DFT results

tetragonal BiGaPt2Zr2 (#122), at a temperature of 600 K by DFT (r2SCAN) → frequency at 50% cumulative lattice thermal conductivity for 100 nm grains 55 cm^-1, frequency at 90% cumulative lattice thermal conductivity for 100 nm grains 106 cm^-1
tetragonal MgSrAsF (#129) by DFT (r2SCAN) (remark: without LO-TO splitting) → highest-frequency Γ mode without LO–TO splitting 338 cm^-1
LaTaO4 (P2/c) by DFT (r2SCAN) → lanthanum phonon band centre 143 cm^-1, tantalum phonon band centre 183 cm^-1, oxygen phonon band centre 431 cm^-1
monoclinic Ti2Ga2O7 (#14), free carriers (electrons) by HSE06 + SOC → Seebeck coefficient at 600 K and a carrier concentration of 1e+18 cm⁻³ -786 μV K⁻¹, Seebeck coefficient at 600 K and a carrier concentration of 1e+19 cm⁻³ -588 μV K⁻¹, Seebeck coefficient at 600 K and a carrier concentration of 1e+20 cm⁻³ -390 μV K⁻¹, Seebeck coefficient at 600 K and a carrier concentration of 1e+21 cm⁻³ -192 μV K⁻¹